gaseous In(O)Me, name: methyloxoindium by ωB97X-D3(BJ) → zero-point energy correction 1.043 eV, lowest vibrational frequency in the harmonic approximation 148 1/cm, max. harmonic vib. freq. 3178 1/cm
gaseous Hf(NH2)(NMe2), name: amido(dimethylamido)hafnium by ωB97X-D3(BJ) → zero-point energy correction 2.884 eV
gaseous MoO2(NEtMe), name: (ethylmethylamido)dioxomolybdenum by ωB97X-D3(BJ) → zero-point energy correction 3.203 eV
gaseous MoCl3I⁺, doublet, cation of: trichloroiodomolybdenum by ωB97X-D3(BJ) → zero-point energy correction 0.138 eV, max. harmonic vib. freq. 522 1/cm
gaseous MoCpCl(CO)3⁻, doublet, anion of: tricarbonylchloro(cyclopentadienyl)molybdenum by ωB97X-D3(BJ) → zero-point energy correction 3.004 eV
gaseous V(SH)2⁺, triplet, cation of: bis(sulfanyl)vanadium by ωB97X-D3(BJ) → zero-point energy correction 0.493 eV, lowest vibrational frequency in the harmonic approximation 124 1/cm, max. harmonic vib. freq. 2696 1/cm
gaseous AlH2(NHtBu), name: (tert-butylamido)dihydridoaluminium by ωB97X-D3(BJ) → zero-point energy correction 4.165 eV
gaseous RuO2I2⁺, doublet, rearranged, cation of: diiododioxoruthenium by ωB97X-D3(BJ) → zero-point energy correction 0.221 eV, lowest vibrational frequency in the harmonic approximation 127 1/cm, max. harmonic vib. freq. 1106 1/cm
gaseous SnFI⁻, doublet, anion of: fluoroiodotin by ωB97X-D3(BJ) → zero-point energy correction 0.047 eV
gaseous Ti(MeCp)Cl3, name: trichloro(methylcyclopentadienyl)titanium by ωB97X-D3(BJ) → zero-point energy correction 3.225 eV
gaseous RhH(CO)2⁺, doublet, cation of: dicarbonylhydridorhodium by ωB97X-D3(BJ) → zero-point energy correction 0.637 eV, lowest vibrational frequency in the harmonic approximation 84 1/cm, max. harmonic vib. freq. 2340 1/cm
gaseous Rh(O2CH)⁻, quartet, anion of: (formato)rhodium by ωB97X-D3(BJ) (remark: a ground state's spin is unsure) → zero-point energy correction 0.616 eV, lowest vibrational frequency in the harmonic approximation 134 1/cm, max. harmonic vib. freq. 2874 1/cm